silver indium antimonide Ag6InSb in P4/mmm, no. 123, neutral indium self-interstitial, 32-atom cell; DFT (LDA); density of states within about 0.4 eV of the Fermi level 0.280 states/eV per atom
SmC3O6H3 in R3m, no. 160; v2-sregTM; density of states within about 0.4 eV of the Fermi level 0.324 states/eV per atom; spin polarisation near the Fermi level 99.84 %; largest spin moment on one atom 4.903 μB